Computed values

CHC adlayer/Al-terminated D0₂₃-ZrAl3(110), A = 1.47 nm²
functional: optB88-vdW//rev-vdW-DF2
remark: not checked against measurements; the surface itself rearranges
adlayer formation energy per adsorbate at 5.4/nm², with gaseous CH4 and H2 as reference states: 2.85 eV
adlayer formation energy per adsorbate at 6.8/nm², with gaseous CH4 and H2 as reference states: 2.96 eV
adlayer formation energy per adsorbate at 8.2/nm², with gaseous CH4 and H2 as reference states: 3.10 eV
adlayer formation energy per adsorbate at 11.6/nm², with gaseous CH4 and H2 as reference states: 3.30 eV